{"formula": "cubic Ag", "sg": "#225", "xc": "r2SCAN", "bulk modulus [GPa]": 104, "experiment": "bulk modulus 102 GPa (fcc, 298 K, from elastic constants)"}